DFT results

| Crystal | Symmetry | System | Functional | Result |
|---|---|---|---|---|
| Au2Ag7Ga2 intermetallic | C2/m | - | HSE06 | DOS near EF (about ±0.4 eV) 0.234 states/eV per atom |
| LaIrGe | P213 | (001) surface, 6.5 Å film | PBEsol | E_vac − EF 3.6 eV |
| PdCu5 | Cmmm | - | MGGAC | DOS near EF (about ±0.4 eV) 0.287 states/eV per atom |
| Cu3Pd5Sn3 | Cm | - | PET-OMat-S (machine-learned potential) | polycrystalline shear modulus in the Voigt-Reuss-Hill approximation 27.42 GPa; polycrystalline Young's modulus (Hill) 76.80 GPa; maximum phonon frequency at Γ (simulation cell) 182.8 cm-1; Poisson's ratio (Voigt–Reuss–Hill average) 0.401; polycrystalline longitudinal sound velocity 4.035 km/s; aggregate shear-wave velocity VS 1.643 km/s |
| MoNCl3 | P-1 | V_Mo^× (site 2 of 2), cell size N_atoms = 40 | HSE06 | calculated largest gap near EF 1.740 eV; calculated E_LUMO − E_HOMO 1.740 eV |
| rocksalt ZrN | Fm-3m | - | MS2 | DOS near EF (about ±0.4 eV) 0.319 states/eV per atom |
| MgRuCoGe | F-43m | (110) surface, 18.8 Å film | HSE06 | calculated band gap 0.0 eV |
| Lu3In5 | Cmmm | - | HSE12+SOC | cell volume per atom 25 Å³/atom |